DFT results

Q: What does r²SCAN molecular dynamics give for the recoil ejection of HfCl from the surface of hydroxylated monoclinic HfO2(001), with 7.6 bridging OH per nm², then modified (OH replaced by Cl: 5.7 per nm²) (kick along the outward normal to the group HfCl as a whole with ligands that it shared with its neighbours, which has 4 Hf-O, 1 Hf-Cl and 1 Cl-Hf bonds to the surface and whose Hf lies 2.52 Å below the highest atom, 1.06 nm² cell at 0 K, one trajectory after a recoil of 13.77 eV, the departing fragment being the kicked atoms with any ligands that hung on them, less any that have broken away) (remark: may be off, as the trajectory didn't conserve energy well)?
A: The force pulling the departing fragment back at t = 14.8 fs is 5.75 eV/Å, the force pulling the departing fragment back at t = 31.3 fs is 6.10 eV/Å, the force pulling the departing fragment back at t = 50.8 fs is 4.98 eV/Å, the force pulling the departing fragment back at t = 74.8 fs is 4.28 eV/Å, the force pulling the departing fragment back at t = 106.3 fs is 2.66 eV/Å and the force pulling the departing fragment back at t = 152.8 fs is 3.01 eV/Å.

Q: What does r²SCAN molecular dynamics give for the recoil ejection of InF from the surface of rearranged form of amorphous InGaZnO4 with OH, then modified (OH replaced by F: 3.4 per nm²) (kick along the outward normal to the group InF as a whole, which has 4 In-O and 1 In-F bonds to the surface and whose In lies 1.99 Å below the highest atom, 1.16 nm² cell at 0 K, one trajectory after a recoil of 8.959 eV, the departing fragment being the kicked atoms with any ligands that hung on them, less any that have broken away) (remark: may be off, as the trajectory didn't conserve energy well; a learned potential made the glass)?
A: The force pulling the departing fragment back at t = 14.8 fs is 3.40 eV/Å, the force pulling the departing fragment back at t = 31.3 fs is 3.19 eV/Å, the force pulling the departing fragment back at t = 47.8 fs is 3.12 eV/Å, the force pulling the departing fragment back at t = 70.3 fs is 2.94 eV/Å, the force pulling the departing fragment back at t = 95.8 fs is 2.20 eV/Å and the force pulling the departing fragment back at t = 133.3 fs is 1.87 eV/Å.

Task: estimate the r²SCAN molecular dynamics result for the recoil ejection of MoN from the surface of initially bare Mo(110), then modified (added N: 4.8 per nm²) (kick along the outward normal to the group MoN as a whole with ligands that it shared with its neighbours, which has 10 Mo-Mo, 1 Mo-N and 2 N-Mo bonds to the surface and whose Mo lies 0.94 Å below the highest atom, 0.84 nm² cell at 0 K, one trajectory after a recoil of 10.92 eV, the departing fragment being the kicked atoms with any ligands that hung on them, less any that have broken away).
Answer: force pulling the departing fragment back at t = 143.53 fs 0.65 eV/Å and force pulling the departing fragment back at t = 191.17 fs -0.03 eV/Å

Task: estimate the r²SCAN molecular dynamics result for the recoil ejection of WH from the surface of initially bare W(110), then modified (added H: 10.6 per nm²) (kick along the outward normal to the group WH as a whole with ligands that it shared with its neighbours, which has 10 W-W, 2 W-H and 2 H-W bonds to the surface and whose W lies 1.06 Å below the highest atom, 0.85 nm² cell at 0 K, one trajectory after a recoil of 11.46 eV, the departing fragment being the kicked atoms with any ligands that hung on them, less any that have broken away).
Answer: force pulling the departing fragment back at t = 16.19 fs 4.07 eV/Å, force pulling the departing fragment back at t = 31.59 fs 4.00 eV/Å, force pulling the departing fragment back at t = 50.38 fs 3.94 eV/Å, force pulling the departing fragment back at t = 70.54 fs 3.93 eV/Å, force pulling the departing fragment back at t = 96.57 fs 2.42 eV/Å and force pulling the departing fragment back at t = 129.9 fs 1.47 eV/Å

Q: What does r²SCAN molecular dynamics give for the recoil ejection of AlH from the surface of H/Al(111) at a coverage of 4.8 atoms/nm² (kick along the outward normal to the group AlH as a whole, which has 3 Al-Al and 2 Al-H bonds to the surface and whose Al lies 1.49 Å below the highest atom, 0.83 nm² cell at 0 K, one trajectory after a recoil of 1.689 eV, the departing fragment being the kicked atoms with any ligands that hung on them, less any that have broken away)?
A: The force pulling the departing fragment back at t = 16.19 fs is 1.56 eV/Å, the force pulling the departing fragment back at t = 40.39 fs is 0.56 eV/Å, the force pulling the departing fragment back at t = 79.67 fs is 0.31 eV/Å and the force pulling the departing fragment back at t = 148.91 fs is -0.40 eV/Å.

Q: What does r²SCAN molecular dynamics give for the recoil ejection of Si(OH)2 from the surface of α-quartz SiO2(0001) with 9.7 geminal silanols per nm² (kick along the outward normal to the group Si(OH)2 as a whole, which has 2 Si-O bonds to the surface and whose Si lies 1.00 Å below the highest atom, 1.44 nm² cell at 0 K, one trajectory after a recoil of 17.04 eV, the departing fragment being the kicked atoms with any ligands that hung on them, less any that have broken away) (remark: may be off, as the trajectory didn't conserve energy well)?
A: The force pulling the departing fragment back at t = 7.45 fs is 8.29 eV/Å, the force pulling the departing fragment back at t = 16.48 fs is 9.38 eV/Å, the force pulling the departing fragment back at t = 26.6 fs is 8.92 eV/Å, the force pulling the departing fragment back at t = 42.45 fs is 4.21 eV/Å, the force pulling the departing fragment back at t = 72.28 fs is 1.07 eV/Å and the force pulling the departing fragment back at t = 119.58 fs is 2.04 eV/Å.